Simulation summary

TPSS predicts that a Cd atom occupying a Ga lattice site in GaMg5Sn (P4/mmm) (site fraction 1/8) (remark: doubtful) has an electronic DOS in a window of about ±0.4 eV centered on the Fermi energy of 0.289 states/eV per atom. DFT (LDA) gives Co3Zn (P-6m2) an electronic DOS in a window of about ±0.4 eV centered on the Fermi energy of 1.109 states/eV per atom, a spin polarisation in the vicinity of the Fermi level of -7.81 % and a largest single-site spin moment (m_max) of 1.379 Bohr magnetons. DFT-HSE06 gives Au substituting for Ni (6-fold site) in LaNiIn (P31m) (1 in 9) an electronic DOS in a window of about ±0.4 eV centered on the Fermi energy of 0.543 states/eV per atom. vdW-DF3-opt1 gives a Ta atom occupying a vanadium lattice site in Cu2Ge4NbV (P4mm) (site fraction 1/4) an electronic DOS in a window of about ±0.4 eV centered on the Fermi energy of 0.323 states/eV per atom. DFT-HSE06 gives a neutral Ir-on-Co antisite (site 2 of 2) in IrCo6Ni (P-6m2) (24-atom cell) (remark: doubtful: the run may have ended in a false, metastable or unconverged electronic or spin state) an electronic DOS in a window of about ±0.4 eV centered on the Fermi energy of 0.338 states/eV per atom, a spin polarisation in the vicinity of the Fermi level of -25.56 %, a total spin magnetic moment of the cell of 38.3 Bohr magnetons and a largest single-site spin moment (m_max) of 2.147 Bohr magnetons. DFT-r2SCAN predicts that Sr2RuCoSi2 (P-4m2) has an electronic DOS in a window of about ±0.4 eV centered on the Fermi energy of 0.541 states/eV per atom, a Hill-averaged shear modulus G_H of 30.17 GPa, a VRH Young's modulus of 71.14 GPa, an elastic modulus C11 of 138.4 GPa, an elastic modulus C12 of 30.13 GPa and an elastic modulus C13 of 14.53 GPa. rMS-RPBEl gives Pd4Sb3SnSr2 (P-4m2) an electronic DOS in a window of about ±0.4 eV centered on the Fermi energy of 0.473 states/eV per atom. DFT-r2SCAN predicts that a neutral Au monovacancy (site 2 of 3) in Au5Cu2Mn (Pbam) (supercell size: 32 atoms) has an electronic DOS in a window of about ±0.4 eV centered on the Fermi energy of 0.304 states/eV per atom, a spin polarisation in the vicinity of the Fermi level of -11.26 %, a total spin magnetic moment of the cell of 17.92 Bohr magnetons and a largest single-site spin moment (m_max) of 4.332 Bohr magnetons. DFT (LDA) predicts that an Ag atom occupying a Mg lattice site (next to 2 Al, 2 In and 8 Mg) in AlInMg6 (P4/mmm) (16.7% Ag-doped) has an electronic DOS in a window of about ±0.4 eV centered on the Fermi energy of 0.385 states/eV per atom. DFT-PBEsol predicts that neutral Nb on the W site (site 2 of 3) in NbW7 (R-3m) (supercell size: 32 atoms) has an electronic DOS in a window of about ±0.4 eV centered on the Fermi energy of 0.414 states/eV per atom. TASK predicts that a C atom occupying a N lattice site (site 5 of 7) in Hf4N7Ti3 (R3m) (14.3% C-doped) has an electronic DOS in a window of about ±0.4 eV centered on the Fermi energy of 0.307 states/eV per atom. v2-sregTM predicts that C substituting for N in LaIrSiN (P4/nmm) (1 in 8) has an electronic DOS in a window of about ±0.4 eV centered on the Fermi energy of 0.317 states/eV per atom. r²SCAN+rVV10+SOC predicts that a Nb atom occupying a Ta lattice site in Mo6Ta (R-3) (site fraction 1/5) has an electronic DOS in a window of about ±0.4 eV centered on the Fermi energy of 0.512 states/eV per atom. optB88-vdW gives a neutral Pt monovacancy (12-fold site) in CoNi3Pt4Si4 (Pm) (supercell size: 24 atoms) an electronic DOS in a window of about ±0.4 eV centered on the Fermi energy of 0.326 states/eV per atom. DFT-r2SCAN gives a Sn atom occupying an Al lattice site in AlIrLu (P-62m) (16.7% Sn-doped) an electronic DOS in a window of about ±0.4 eV centered on the Fermi energy of 0.561 states/eV per atom. BEEF-vdW predicts that neutral Au on the Fe site in AuFeSc2 (P4/mmm) (supercell size: 32 atoms) has an electronic DOS in a window of about ±0.4 eV centered on the Fermi energy of 0.655 states/eV per atom. OFR2 predicts that a Cu atom occupying a Rh lattice site in MgRh4Sr (F-43m) (25% Cu-doped) has an electronic DOS in a window of about ±0.4 eV centered on the Fermi energy of 0.942 states/eV per atom. DFT-r2SCAN gives Cu4Ga6Y (P-6m2) an electronic DOS in a window of about ±0.4 eV centered on the Fermi energy of 0.292 states/eV per atom. MS-PBEl gives a neutral Pt monovacancy (next to 4 Pt and 8 Rh) in Pt3Rh2 (I4/mmm) (supercell size: 45 atoms) an electronic DOS in a window of about ±0.4 eV centered on the Fermi energy of 1.439 states/eV per atom. rev-vdW-DF2 gives FeHfPd6 (P63/mmc) an electronic DOS in a window of about ±0.4 eV centered on the Fermi energy of 0.648 states/eV per atom, a spin polarisation in the vicinity of the Fermi level of -31.42 % and a largest single-site spin moment (m_max) of 3.279 Bohr magnetons. rev-vdW-DF2 gives Si substituting for Sb in AuInSb (F-43m) (1 in 8) (remark: doubtful) an electronic DOS in a window of about ±0.4 eV centered on the Fermi energy of 0.514 states/eV per atom. DFT-HSE06 gives a Zn atom occupying a Ga lattice site in AlGaPd (I4mm) (site fraction 1/9) an electronic DOS in a window of about ±0.4 eV centered on the Fermi energy of 0.200 states/eV per atom. DFT-r2SCAN predicts that Bi2IO4Yb (P4/mmm) (remark: doubtful) has an electronic DOS in a window of about ±0.4 eV centered on the Fermi energy of 1.434 states/eV per atom. r²SCAN+SOC gives Hf3N (R-3c) an electronic DOS in a window of about ±0.4 eV centered on the Fermi energy of 0.596 states/eV per atom. DFT-PBEsol predicts that a neutral Sr monovacancy in Ga2PdSrZn (I-4m2) (supercell size: 25 atoms) has an electronic DOS in a window of about ±0.4 eV centered on the Fermi energy of 0.470 states/eV per atom. MGGAC predicts that CuPPt5 (P4/mmm) has an electronic DOS in a window of about ±0.4 eV centered on the Fermi energy of 0.673 states/eV per atom. HISS gives a neutral Hf vacancy in HfZr5N3 (Cmmm) (36-atom cell) an electronic DOS in a window of about ±0.4 eV centered on the Fermi energy of 0.406 states/eV per atom. optB86b-vdW gives D022 NbAl3 (I4/mmm) an electronic DOS in a window of about ±0.4 eV centered on the Fermi energy of 0.170 states/eV per atom. SCAN+rVV10 predicts that a Pt atom occupying an Ir lattice site in IrRu5W2 (I4/mmm) (site fraction 1/4) has an electronic DOS in a window of about ±0.4 eV centered on the Fermi energy of 0.714 states/eV per atom. AM05 gives a neutral O monovacancy in BaCuO2 (P3121) (supercell size: 36 atoms) an electronic DOS in a window of about ±0.4 eV centered on the Fermi energy of 0.568 states/eV per atom. DFT-r2SCAN gives a Cu atom occupying a Zn lattice site in NTi3Zn (Cmcm) (16.7% Cu-doped) an electronic DOS in a window of about ±0.4 eV centered on the Fermi energy of 0.663 states/eV per atom. DFT-r2SCAN gives a Si atom occupying an Al lattice site (site 3 of 5) in Al7Ba2Ge (P-4m2) (site fraction 1/28) an electronic DOS in a window of about ±0.4 eV centered on the Fermi energy of 0.252 states/eV per atom.